ZnS2O7 in P21, monoclinic, gap: HSE06, wavelength: 589, thickness: 500 / r2SCAN with independent particles and HSE06's gap, at long wavelengths / n(0) (IPA) 1.60 / independent-particle birefringence Δn in the long-wavelength limit 0.012
La5C2I9 in Iba2, orthorhombic, gap: HSE06, wavelength: 589, thickness: 500 / r2SCAN+rVV10 with independent particles and HSE06's gap, at long wavelengths / n(0) (IPA) 2.41 / independent-particle birefringence Δn in the long-wavelength limit 0.125
Y3Ca2K3Se8 in Pm, monoclinic, gap: HSE06, wavelength: 589, thickness: 500 / r2SCAN+rVV10 with independent particles and HSE06's gap, at long wavelengths / n(0) (IPA) 2.27 / independent-particle birefringence Δn in the long-wavelength limit 0.071
KPd3Br7 in R3, gap: HSE06, wavelength: 589, thickness: 500 / r2SCAN+rVV10 with independent particles and HSE06's gap, at long wavelengths / n(0) (IPA) 2.53 / independent-particle birefringence Δn in the long-wavelength limit 0.116
Al4BaTe7 in Pmn21, orthorhombic, gap: HSE06, wavelength: 450, thickness: 500 / r2SCAN+rVV10 with independent particles and HSE06's gap, at long wavelengths / n(0) (IPA) 2.66 / independent-particle birefringence Δn in the long-wavelength limit 0.082
Zn2CuCa2P3 in P63/mmc, hexagonal, gap: HSE06, wavelength: 589, thickness: 500 / r2SCAN with independent particles and HSE06's gap, at long wavelengths / n(0) (IPA) 3.09 / independent-particle birefringence Δn in the long-wavelength limit 0.097
ZnBaAsF in P4/nmm, tetragonal, gap: G0W0, wavelength: 808, thickness: 500 / r2SCAN with independent particles and G0W0's gap, at long wavelengths / n(0) (IPA) 2.61 / independent-particle birefringence Δn in the long-wavelength limit 0.248
TiCs2S3 in Cmcm, orthorhombic, gap: HSE06, wavelength: 589, thickness: 500 / r2SCAN+rVV10 with independent particles and HSE06's gap, at long wavelengths / n(0) (IPA) 2.23 / independent-particle birefringence Δn in the long-wavelength limit 0.250
IrBa2H5 in P4/nmm, tetragonal, gap: HSE06, wavelength: 589, thickness: 500 / r2SCAN with independent particles and HSE06's gap, at long wavelengths / n(0) (IPA) 2.76 / independent-particle birefringence Δn in the long-wavelength limit 0.393
SnPtI6 in R3, rhombohedral, gap: HSE06, wavelength: 589, thickness: 500 / r2SCAN+rVV10 with independent particles and HSE06's gap, at long wavelengths / n(0) (IPA) 3.03 / independent-particle birefringence Δn in the long-wavelength limit 0.068
BiTlSe2 in R-3m, rhombohedral, gap: HSE06, wavelength: 589, thickness: 500 / r2SCAN+rVV10 with independent particles and HSE06's gap, at long wavelengths / n(0) (IPA) 4.08 / independent-particle birefringence Δn in the long-wavelength limit 0.087
CsTaB2O6 in Cc, gap: HSE06, wavelength: 589, thickness: 500 / r2SCAN+rVV10 with independent particles and HSE06's gap, at long wavelengths / n(0) (IPA) 1.78 / independent-particle birefringence Δn in the long-wavelength limit 0.027
AlMg2LiF8 in P312, trigonal, gap: HSE06, wavelength: 200, thickness: 500 / r2SCAN with independent particles and HSE06's gap, at long wavelengths / n(0) (IPA) 1.38 / independent-particle birefringence Δn in the long-wavelength limit 0.009
AgLuF4 in I4/mcm, tetragonal, gap: HSE06, wavelength: 589, thickness: 500 / r2SCAN with independent particles and HSE06's gap, at long wavelengths / n(0) (IPA) 1.61 / independent-particle birefringence Δn in the long-wavelength limit 0.007
Cr3Li5O8 in P1, triclinic, gap: HSE06, wavelength: 589, thickness: 500 / r2SCAN+U with independent particles and HSE06's gap, at long wavelengths / n(0) (IPA) 2.42 / independent-particle birefringence Δn in the long-wavelength limit 0.318
GaLi3P2 in Cmce, orthorhombic, gap: HSE06, wavelength: 589, thickness: 500 / r2SCAN+rVV10 with independent particles and HSE06's gap, at long wavelengths / n(0) (IPA) 2.71 / independent-particle birefringence Δn in the long-wavelength limit 0.090
InKBr2 in Pnma, orthorhombic, gap: G0W0, wavelength: 589, thickness: 500 / r2SCAN+rVV10 with independent particles and G0W0's gap, at long wavelengths / n(0) (IPA) 1.98 / independent-particle birefringence Δn in the long-wavelength limit 0.114
C8N4S8 in P-1, triclinic, gap: HSE06, wavelength: 589, thickness: 500 / r2SCAN+D4 with independent particles and HSE06's gap, at long wavelengths / n(0) (IPA) 2.52 / independent-particle birefringence Δn in the long-wavelength limit 1.384
NbCu2TlS4 in Ama2, orthorhombic, gap: HSE06, wavelength: 470, thickness: 500 / r2SCAN+rVV10 with independent particles and HSE06's gap, at long wavelengths / n(0) (IPA) 2.66 / independent-particle birefringence Δn in the long-wavelength limit 0.153
NiSe6I2 in P-1, triclinic, gap: HSE06, wavelength: 589, thickness: 500 / r2SCAN+rVV10 with independent particles and HSE06's gap, at long wavelengths / n(0) (IPA) 2.93 / independent-particle birefringence Δn in the long-wavelength limit 0.516
BiSb3O8 in C2, monoclinic, gap: HSE06, wavelength: 589, thickness: 500 / r2SCAN+rVV10 with independent particles and HSE06's gap, at long wavelengths / n(0) (IPA) 2.16 / independent-particle birefringence Δn in the long-wavelength limit 0.094
Au2IBr in Cmme, orthorhombic, gap: HSE06, wavelength: 589, thickness: 500 / r2SCAN+rVV10 with independent particles and HSE06's gap, at long wavelengths / n(0) (IPA) 2.52 / independent-particle birefringence Δn in the long-wavelength limit 0.030
ZnKP in P63/mmc, hexagonal, gap: HSE06, wavelength: 589, thickness: 500 / r2SCAN with independent particles and HSE06's gap, at long wavelengths / n(0) (IPA) 2.62 / independent-particle birefringence Δn in the long-wavelength limit 0.669
Na3Nb3O12B2 in Cc, monoclinic, gap: G0W0, wavelength: 589, thickness: 500 / r2SCAN with independent particles and G0W0's gap, at long wavelengths / n(0) (IPA) 1.93 / independent-particle birefringence Δn in the long-wavelength limit 0.012